Simulation summary

- monoclinic Ag$_4$C$_4$N$_4$Te$_3$S (space group No. 6), +3% equibiaxial strain in (001): HSE06 (remark: doubtful) extinction coefficient at 589 nm 0.000
- monoclinic Tl$_4$CdHgTe$_4$ (space group No. 10): LDA (remark: doubtful) extinction coefficient at 589 nm 2.514
- orthorhombic Ga$_4$AlP$_2$As$_3$ (space group No. 44), biaxially strained by +2.4% in the (010) plane, cell otherwise fixed: PBEsol (remark: doubtful) extinction coefficient at 589 nm 0.671
- monoclinic Li$_4$CdN$_2$ (space group No. 12), +2.4% equibiaxial strain in (0001): MN15-L (remark: doubtful) extinction coefficient at 589 nm 0.373
- monoclinic As$_4$Se$_2$S$_3$ (space group No. 15): r2SCAN+D3(BJ) (remark: doubtful) extinction coefficient at 589 nm 0.896
- tetragonal NiAuSb$_4$ (space group No. 123): PBEsol (remark: doubtful: two programs disagree under PBEsol) extinction coefficient at 589 nm 4.536
- monoclinic In$_3$PAsSb (space group No. 6), -1.2% [100] uniaxial strain: SCAN (remark: doubtful) extinction coefficient at 589 nm 1.288
- zinc blende ZnO, sheared by +2.25% between the [110] and [001] axes: DD-RSH-CAM extinction coefficient at 589 nm 0.000, refractive index at 193 nm 1.879, extinction coefficient at 193 nm 0.426 [experiment: unstrained ZnO (phase not stated): refractive index = 1.99 (at 589 nm, single value)]